Simulation summary

cubic indium phosphide (space group No. 216), H interstitial; DD-RSH-CAM; nearest-neighbour H–P distance, charge state +1: 1.43 Å; nearest-neighbour H–In distance, charge state -1: 2.10 Å